First-principles data

With r²SCAN, we obtain for TiCo2Ni (P4/mmm) (remark: doubtful) an electronic density of states near the Fermi level (within about 0.2 eV) of 0.599 states/eV per atom, an average vF of 2.960 10⁵ m/s, a spin polarization near EF of -86.35 % and a largest atomic spin magnetic moment of 1.226 μB. With PBE, we obtain for a 2D sheet of TaS2 an electronic density of states near the Fermi level (within about 0.2 eV) of 0.771 states/eV per atom.